First-principles data

clean Cu(100) surface, surface Cu atom (bonded to 8 Cu, and to Si of the adsorbate; level with the adsorbate-free surface's top heavy atom) beside reacted SiH3(NiPr2) (split into C6H16NSi (on Cu) and H (on Cu)), θ = 0.99 nm⁻² by RPBE ΔSCF on r²SCAN+rVV10 geometries (remark: its lab check passed, but had no case like this; other products may be lower) => binding energy of the Cu 2p3/2 photoemission line (zero at the Fermi level, calibrated using one measured line) 932.83 eV, ΔEB(Cu 2p3/2) relative to the substrate line 0.02 eV